{"compound": "GeTi2VO8", "space_group": "Cmm2", "system": "neutral Ge-on-Ti antisite (site 1 of 2), 24-atom cell", "method": "DFT (PBE)", "net spin magnetization integrated over the cell [μ_B]": 1.999, "maximum local spin moment [μ_B]": 0.927}
{"compound": "rhombohedral BiFeO3", "space_group": "R3c", "system": "neutral Bi vacancy, 30-atom cell", "method": "DFT-LDA", "net spin magnetization integrated over the cell [μ_B]": 1, "maximum local spin moment [μ_B]": 3.834}
{"compound": "ordered W0.5Mo0.5SeS", "space_group": "#156", "system": "substitutional bromine impurity at the sulfur site (site 2 of 4), 1 of 12 replaced", "method": "DFT (PBE)", "remark": "doubtful", "net spin magnetization integrated over the cell [μ_B]": 0.350, "maximum local spin moment [μ_B]": 0.085}
{"compound": "beta-silicon nitride", "space_group": "#176", "system": "neutral silicon-site vacancy, 28 atoms per supercell", "method": "DFT (PBEsol)", "remark": "doubtful: the moment doesn't fit the electron count, so bands are partly filled on this k-mesh", "net spin magnetization integrated over the cell [μ_B]": 3.812, "maximum local spin moment [μ_B]": 0.610}
{"compound": "ScIn2AlO6", "space_group": "R3", "system": "Pb substituting for Sc, 1 in 4", "method": "DFT (r2SCAN)", "remark": "doubtful", "net spin magnetization integrated over the cell [μ_B]": 1}
{"compound": "GeSb2S2Te2", "space_group": "R3m", "system": "neutral Sb vacancy (next to 6 Te), 28-atom cell", "method": "DFT-LDA", "remark": "doubtful", "net spin magnetization integrated over the cell [μ_B]": 0.001, "maximum local spin moment [μ_B]": 0.000}
{"compound": "Ga2BAs3", "space_group": "#156", "system": "neutral native boron interstitial, 24 atoms per supercell", "method": "DFT (r2SCAN)", "remark": "doubtful", "net spin magnetization integrated over the cell [μ_B]": 0.330, "maximum local spin moment [μ_B]": 0.035}
{"compound": "stannite copper zinc tin sulfide", "system": "neutral zinc-on-tin antisite, 32 atoms per supercell", "method": "DFT (r2SCAN)", "remark": "doubtful: the moment doesn't fit the electron count, so bands are partly filled on this k-mesh", "net spin magnetization integrated over the cell [μ_B]": 0.742, "maximum local spin moment [μ_B]": 0.054}
{"compound": "MoO3", "system": "Ta substituting for Mo in a sheet, 25% Ta", "method": "r²SCAN+rVV10", "net spin magnetization integrated over the cell [μ_B]": 1, "maximum local spin moment [μ_B]": 0.630}
{"compound": "YLuO3", "space_group": "#156", "system": "substitutional zirconium impurity at the yttrium site, 1 of 6 replaced", "method": "DFT (PBE)", "remark": "doubtful", "net spin magnetization integrated over the cell [μ_B]": 0.875, "maximum local spin moment [μ_B]": 0.355}
{"compound": "B2SbAs", "space_group": "#160", "system": "neutral boron-site vacancy (next to 1 As and 3 Sb), 32 atoms per supercell", "method": "DFT (r2SCAN)", "remark": "doubtful", "net spin magnetization integrated over the cell [μ_B]": 0.259, "maximum local spin moment [μ_B]": 0.059}
{"compound": "In3Ga4As3Sb4", "space_group": "#8", "system": "neutral indium-on-arsenic antisite (next to 4 Ga), 42 atoms per supercell", "method": "DFT (PBE)", "remark": "doubtful", "net spin magnetization integrated over the cell [μ_B]": 0.351, "maximum local spin moment [μ_B]": 0.024}